[DFT (PBEsol)] Na2AgTlF6 in No. 146, neutral V_{Tl} center, supercell size: 40 atoms: net spin moment of the cell = 2.998 μB, largest spin moment on one atom = 0.504 μB
[hybrid DFT (HSE06)] Mn2FePtNi4 in No. 65: density of states within about 0.4 eV of the Fermi level = 0.300 states/eV per atom, spin polarisation near the Fermi level = -30.13 %, largest spin moment on one atom = 4.035 μB